Computed values

We ran r²SCAN on 1/2[11̄0](110) slip in TiN (Fm3̄m) (biaxially stretched by 2% in the plane) (remark: not checked against measurements) and found that its unstable stacking fault energy (relaxed only along the normal) is 1304 mJ/m², its fraction of the slip at the energy's maximum (relaxed only along the normal) is 0.42 and its greatest restoring stress (relaxed only along the normal) is 21.97 GPa. We ran LDA on r²SCAN geometries on slip by 1/3[-12-10] on (10-10) in CdSe (P63mc) (between atomic planes 1.25 Å apart, between its closer planes) (remark: not checked against measurements) and found that its unstable stacking fault energy (relaxed only along the normal) is 1013 mJ/m². When slip by 1/2[1-10] on (110) in CdTe (F-43m) is calculated with LDA on r²SCAN geometries (remark: not checked against measurements), the unstable stacking fault energy (relaxed only along the normal) is 591 mJ/m². We ran r²SCAN on 1/2[11̄0](111) slip in InSb (F4̄3m) (shuffle-set slip, ε_zz = −3% (z along the slip-plane normal), with the work term for the corresponding constant stress) (remark: not checked against measurements) and found that its unstable stacking fault energy (also relaxed sideways) is 629 mJ/m² and its fraction of the slip at the energy's maximum (also relaxed sideways) is 0.5.